First-principles data

Task: estimate the HSE06-D3(BJ)//r2SCAN+rVV10 result for the reaction N2H4(g) → NH2* + NH2* (dissociative adsorption; NH2 goes to the Al atom and NH2 to the N atom) at two top atoms that face each other across a trough (bare Al and bare N) on clean AlN(10-10) (1.23 nm² cell) (remark: r2SCAN+rVV10 missed its lab check on barriers).
Answer: reaction barrier with respect to the adsorbed initial state 2.92 eV, relative energy of the TS (separated reactants = 0) 0.22 eV and barrier ΔE‡ to the back reaction 2.39 eV